First-principles data

Compound  Space group  Case  Theory  Remark  Result
Hf2CN  R-3m  Hf-site Ti, 25% Ti substitution  GGA-PBEsol  -  DOS near E_F (about ±0.4 eV) 0.255 states/eV per atom
TaSiC2  P63mc  Si-site Bi, substitution level 1/8  RPBE  -  DOS near E_F (about ±0.4 eV) 0.330 states/eV per atom
cubic K2CrF6  -  -  GGA-PBEsol  doubtful  DOS near E_F (about ±0.4 eV) 0.423 states/eV per atom; spin polarization ratio near the Fermi energy 100 %
Au3In  Pmmn  neutral Au vacancy (site 1 of 2), 32-atom cell  r²SCAN  -  DOS near E_F (about ±0.4 eV) 0.293 states/eV per atom
CuSi2P3  P3m1  -  GGA-PBE  -  DOS near E_F (about ±0.4 eV) 0.373 states/eV per atom
PtAgCu2  Pmm2  -  r²SCAN  -  DOS near E_F (about ±0.4 eV) 0.366 states/eV per atom
Ti2CSn MAX phase  -  at a (0001) biaxial strain of +1.6%, indices referred to the ordered structure's axes  optB86b-vdW  -  DOS near E_F (about ±0.4 eV) 0.504 states/eV per atom
CSi7  P1  neutral C antisite on the Si site (site 7 of 7), (001) biaxial strain ε = -0.75% (indexed on the ordered crystal's axes), 32 atoms per cell  GGA-PBEsol  -  DOS near E_F (about ±0.4 eV) 0.098 states/eV per atom
Fe2ScIn3S8  R-3m  -  GGA-PBE  -  DOS near E_F (about ±0.4 eV) 0.385 states/eV per atom; spin polarization ratio near the Fermi energy -98.04 %; maximum site-projected spin moment 3.178 μ_B; mixing energy relative to FeIn2S4 and FeSc2S4 in the Fd-3m structure 12.84 meV atom⁻¹
hexagonal Cr2N  -  -  r²SCAN  -  DOS near E_F (about ±0.4 eV) 1.021 states/eV per atom
AgPtGa8  C222  -  GGA-PBEsol  -  DOS near E_F (about ±0.4 eV) 0.356 states/eV per atom
Li  Im-3m  -  LDA (VWN)  -  DOS near E_F (about ±0.4 eV) 0.499 states/eV per atom
L12 CuPt3  Pm-3m  -  DFT-LDA  -  DOS near E_F (about ±0.4 eV) 0.792 states/eV per atom; ΔH_mix from the Fm-3m end members Pt and Cu -104.1 meV atom⁻¹
WMo2  P-3m1  W-site Zr, 11.1% Zr substitution  BLYP  -  DOS near E_F (about ±0.4 eV) 0.612 states/eV per atom
Zr3Ti4N7  Immm  -  GGA-PBEsol  -  DOS near E_F (about ±0.4 eV) 0.393 states/eV per atom
InGaTe2  P2/m  neutral In vacancy defect (site 2 of 2), 24-site supercell  GGA-PBE  -  DOS near E_F (about ±0.4 eV) 0.382 states/eV per atom
NiGaS2Br2  Pmm2  -  r²SCAN  -  DOS near E_F (about ±0.4 eV) 0.322 states/eV per atom; spin polarization ratio near the Fermi energy 45.24 %; maximum site-projected spin moment 0.293 μ_B
NbW2MoSe8  Pmm2  neutral Mo antisite on the W site (site 1 of 2), 24-site supercell  GGA-PBE  -  DOS near E_F (about ±0.4 eV) 0.268 states/eV per atom
Pt5Ga3  Cmmm  neutral Pt vacancy defect (next to 6 Ga and 7 Pt), 32-site supercell  GGA-PBEsol  -  DOS near E_F (about ±0.4 eV) 0.309 states/eV per atom
Na4PtO4  I4/m  -  GGA-PBEsol  doubtful: a missing or small moment may come from starting with too little spin, or none  DOS near E_F (about ±0.4 eV) 0.723 states/eV per atom
rutile IrO2  -  Ir-site Fe, substitution level 1/8  GGA-PBE  -  DOS near E_F (about ±0.4 eV) 0.506 states/eV per atom; spin polarization ratio near the Fermi energy -2.57 %; net magnetic moment of the simulation cell (spin only) 1.139 μ_B; maximum site-projected spin moment 1.059 μ_B
TiMoS4  P-6m2  Ti-site Sc, substitution level 1/4  rev-vdW-DF2  -  DOS near E_F (about ±0.4 eV) 0.173 states/eV per atom
SnGeSi  P3m1  -  LAK  -  DOS near E_F (about ±0.4 eV) 0.028 states/eV per atom
HfTi2N3  P-3m1  -  DFT-LDA  -  DOS near E_F (about ±0.4 eV) 0.372 states/eV per atom
HfTiN2  P2/m  neutral N vacancy defect (site 2 of 4), 24-site supercell  rev-vdW-DF2  -  DOS near E_F (about ±0.4 eV) 0.385 states/eV per atom
Ti6InAlC2  P4/mmm  neutral native In interstitial, 30-site supercell  GGA-PBEsol  doubtful: the average over energy may be far from the value at the Fermi level itself, and can even change the other way  DOS near E_F (about ±0.4 eV) 0.654 states/eV per atom
NbWS2Te2  Pm  -  PBE+D3(BJ)  doubtful  DOS near E_F (about ±0.4 eV) 0.488 states/eV per atom
ThAgPO  P4/nmm  neutral Th vacancy defect, 32-site supercell  r²SCAN  -  DOS near E_F (about ±0.4 eV) 0.350 states/eV per atom
K4PCl  R-3m  -  PBE+D4  doubtful  DOS near E_F (about ±0.4 eV) 0.149 states/eV per atom
Ta2NbVN4  P3m1  -  r²SCAN  -  DOS near E_F (about ±0.4 eV) 0.248 states/eV per atom
pyrite CuTe2  -  Cu-site Co, substitution level 1/8  GGA-PBE  -  DOS near E_F (about ±0.4 eV) 0.575 states/eV per atom
BaTi2As2O  P4/mmm  Y substituting for Ba, 1 in 4  GGA-PBEsol  -  DOS near E_F (about ±0.4 eV) 0.643 states/eV per atom